First-principles data

formula; space group; case; method; result
ordered MoVS0.5Te3.5; P3m1; -; r2SCAN+D3(BJ); "length of lattice vector a 3.521 Å; c-axis lattice parameter 27.38 Å; ρ 6.884 g/cm^3; nearest-neighbor distance averaged over all atoms 2.657 Å"
Al2BiIn8P8Sb; Pm; (010) biaxial strain, ε = -1%; r²SCAN; "length of lattice vector a 7.237 Å; lattice parameter b 4.265 Å; c-axis lattice parameter 17.18 Å; ρ 4.904 g/cm^3; nearest-neighbor distance averaged over all atoms 2.511 Å; shortest bond length from Bi to its first coordination sphere 2.648 Å"